formula & symmetry & case & functional & result & experiment \\
\hline
SnCdO2 & P2_1/m, no. 11 & - & rev-vdW-DF2 & crystal density 6.294 g/cm3; nearest-neighbor distance averaged over all atoms 2.140 angstrom; lattice parameter along the a axis 5.108 angstrom; b 3.551 angstrom; unit-cell parameter c 7.789 angstrom; angle β between the conventional lattice vectors a and c 100.7 deg & - \\
scandium(III) nitride & P6_3/mmc, no. 194 & biaxially strained by +1.5% in the (0001) plane & PET-OMat-S (machine-learned potential) & energy relative to the unstrained structure 5.911 meV atom⁻¹; mean in-plane stress σ_∥ (positive = tensile) 4.542 GPa & - \\
potassium metaniobate & Amm2, no. 38 & - & GW (G₀W₀@PBE) & calculated bandgap 3.18 eV & - \\
ReW2TaSe8 & P-6m2, no. 187 & - & DFT (LDA) & mean density of states in a window of roughly ±0.4 eV centred on E_F 0.415 states/eV per atom; highest spin moment of any atom 0.002 μ_B; degree of spin polarisation around E_F 5.91 % & - \\
elemental iron & I4/mmm, no. 139 & biaxially strained by -0.5% in the (001) plane & DFT-PBEsol & magnetic moment per atom 0.00 μ_B/atom & Fe (bct, I4/mmm): saturation moment per atom = 2.2 μB (40 K, 0.8 nm film on MgO(001), Au capped, polarised neutron reflection) \\
GaIn5P6 & Cm, no. 8 & - & DFT-PBE & electron effective mass 0.05 m_e & - \\
WMoSe4 & - & sheet & DFT-PBEsol & nearest-neighbor distance averaged over all atoms 2.529 angstrom; height difference Δz between the highest and lowest atoms 3.745 angstrom; lattice parameter along the a axis 3.242 angstrom; b 5.885 angstrom; avg. NN distance at the Se site (3 neighbors) 2.554 angstrom & - \\
ZrHf3N4 & R-3m, no. 166 & biaxially strained by +2% in the (10-10) plane & DFT-PBE & lattice parameter along the a axis 3.196 angstrom; unit-cell parameter c 32.24 angstrom; crystal density 11.73 g/cm3; nearest-neighbor distance averaged over all atoms 2.263 angstrom; minimum first-shell distance around Hf 2.239 angstrom; d_max from Hf to its first coordination shell 2.304 angstrom & - \\
MoWSeTe3 & P3m1, no. 156 & at p = 3 GPa & rev-vdW-DF2 & atomic volume 22.7 Å³/atom & - \\
Ti & Fm-3m & - & WC & mean density of states in a window of roughly ±0.2 eV centred on E_F 1.744 states/eV per atom; average Fermi velocity 3.364 10⁵ m/s & - \\
Ta2Cu2P3Cl3 & Amm2, no. 38 & - & DFT-PBE & atomic volume 18.2 Å³/atom & - \\
Hf3GeO8 & Pmmm & - & HSE06@PBE & calculated bandgap 3.37 eV & - \\